{"formula": "triclinic YTaBr₃Cl₅", "sg": "P1", "xc": "r2SCAN meta-GGA", "remark": "doubtful: it includes the strain energy of another functional's geometry", "energy of mixing from YTaCl8 and YTaBr8 in the P2 structure [meV/atom]": -3.401}